Compound	Symmetry	System	Functional	Remark	Work function [eV]
Ti2ZrMoSe8	-	neutral Ti monovacancy in a sheet, 24-atom cell	PBEsol	-	5.5
orthorhombic Pd2Ni3GeSi3	Amm2	(0 1 0) surface plane, 16.1 Å film	HSEsol	-	4.9
monoclinic Cu2InSeS2	Cc	(0 1 0) surface plane, 5.8 Å film	HSE06	-	6.1
tetragonal Ta4Co5	I4/mmm	(1 0 0) surface plane, 16.0 Å film	HSE06	-	3.9
Mn2Rh3Ge	-	(010) film, about 13 Å thick (on the ordered crystal's own axes)	HSE06	-	4.5
rhombohedral Ni3Sn4	R-3m	(10-11) surface plane, 10.5 Å film	LDA	-	4.6
Zr2N2O	C2/m	(001) surface, 13.4 Å film	r2SCAN	-	2.3
trigonal SrAgCu2Sb2	P-3m1	(10-10) surface plane, 3.8 Å film	SOGGA	doubtful	4.1